Within PBEsol, FeNiAl<sub>2</sub> (P4/mmm) is found to have a volume per atom of 11.5 Å^3/atom.
Within HSE06, AuCd<sub>2</sub>InSe<sub>4</sub> (Cm) is found to have a computed electronic band gap of 0.36 eV.
Mo<sub>3</sub>Cu<sub>2</sub>Al (P4/mmm) was studied in PET-OMat-S (machine-learned potential) (remark: without LO-TO splitting), where its highest-frequency Γ mode without LO–TO splitting equals 346 cm-1.
eta-Ti<sub>3</sub>N<sub>2</sub> (R-3m) was studied in HISS, where its elastic stiffness constant C<sub>33</sub> equals 525.5 GPa, its elastic stiffness constant C<sub>44</sub> equals 155.1 GPa, its Poisson's ratio (Voigt–Reuss–Hill average) equals 0.213, its isotropic aggregate V<sub>P</sub> equals 9.722 km/s, its v<sub>t</sub> (polycrystal) equals 5.872 km/s and its Debye temperature from elastic constants equals 873.5 K.
Within HSE12s, SrAl<sub>2</sub>B<sub>2</sub>O<sub>7</sub> (R32) (lattice fixed to that of CaAl<sub>2</sub>B<sub>2</sub>O<sub>7</sub>) is found to have a computed minimum vertical band gap of 6.897 eV.
Rh<sub>3</sub>In (I4/mmm) was studied in PBEsol, where its density of states within about 0.2 eV of the Fermi energy equals 1.050 states/eV per atom, its mean magnitude of the group velocity on the Fermi surface equals 1.935 10⁵ m/s, its direction-averaged Drude plasma frequency equals 2.515 eV, its intraband plasma energy for polarisation parallel to the basal plane equals 2.466 eV, its c-axis Drude plasma frequency equals 2.609 eV and its ρ × λ (directional average) equals 21.73 10⁻¹⁶ Ω m².
Within r²SCAN, Ga4Sb3P (P-43m) is found to have an a-axis lattice constant of 5.962 angstrom, a ρ<sub>calc</sub> of 5.291 g/cm³, an average nearest-neighbor distance of 2.512 angstrom, a shortest Sb nearest-neighbour distance of 2.632 angstrom and a maximum first-shell Sb–neighbour separation r<sub>max</sub> of 2.632 angstrom.
ScCuSe2 (P-421m) was studied in PBEsol, where its m<sub>h</sub>* (harmonic average over directions) equals 0.328 m_0, its Hill-averaged shear modulus G<sub>H</sub> equals 37.26 GPa, its isotropic Young's modulus in the Voigt–Reuss–Hill (VRH) scheme equals 95.44 GPa, its elastic stiffness constant C<sub>11</sub> equals 113.3 GPa and its elastic stiffness constant C<sub>12</sub> equals 49.96 GPa.
Li2SrSnTe2Se2 (Fmm2) was studied in PBEsol (remark: doubtful), where its static relative permittivity equals 13.7.
Y<sub>3</sub>GaSe<sub>2</sub> (Immm) (-1% equibiaxial strain in (001)) was studied in PET-OMAD-S (machine-learned potential), where its strain-induced change in total energy equals 1.862 meV atom⁻¹ and its mean biaxial stress (tension positive) equals -1.258 GPa.
Within r2SCAN+D3(BJ), CsMg4PAs2 (P4/mmm) (at 1.5 GPa) (remark: without LO-TO splitting) is found to have a highest-frequency Γ mode without LO–TO splitting of 338 cm-1.
Within r2SCAN+SOC, Na<sub>2</sub>Al<sub>2</sub>Po<sub>3</sub>Te (Fmm2) is found to have a volume per atom of 31.5 Å^3/atom.
Hf<sub>4</sub>P (Pm-3m) was studied in HSE06 (remark: without LO-TO splitting), where its highest-frequency Γ mode without LO–TO splitting equals 504 cm-1.
Within HSE06, NiPtAl<sub>2</sub> (P4/mmm) (under uniaxial strain of +0.8% in the [001] direction) is found to have a computed electronic band gap of 0.00 eV.
PbSi<sub>5</sub>C<sub>4</sub>Ge<sub>2</sub> (P3m1) was studied in HSEsol, where its computed electronic band gap equals 0.00 eV.
Within PBEsol, ZrHf<sub>3</sub>C<sub>4</sub> (Pmmm) is found to have an intrinsic resistivity at 300 K of 14.8 μΩ cm.
PdAu<sub>4</sub>Sn (C2/m) (+1.5% equibiaxial strain in (010)) was studied in HSE06, where its lowest zone-centre optic mode frequency (negative when imaginary) equals 43.23 cm-1.
Within r²SCAN, LaInO<sub>3</sub> (P6<sub>3</sub>/mmc) is found to have a ΔE<sub>f</sub> of -2.77 eV atom⁻¹.
Within ωB97X, Sc2ZnO4 (R3m) is found to have a computed minimum vertical band gap of 9.699 eV.
Ca2AgAlTe4 (I-42m) was studied in HSE06, where its computed minimum vertical band gap equals 2.636 eV.
Ir4Ga3Al (P4/mmm) was studied in PET-OMat-S (machine-learned potential), where its lowest zone-centre optic mode frequency (negative when imaginary) equals 55.21 cm-1.
Hf<sub>2</sub>ZrTaTi<sub>8</sub> (C2/m) was studied in r²SCAN, where its ΔE<sub>f</sub> equals 0.03 eV atom⁻¹.
Within HSE06, SrCa<sub>2</sub>LaNi (P4/mmm) is found to have a ΔE<sub>f</sub> of -0.09 eV atom⁻¹.
Al<sub>3</sub>NPAs (Imm2) was studied in PET-OMat-S (machine-learned potential), where its volume per atom equals 17.4 Å^3/atom.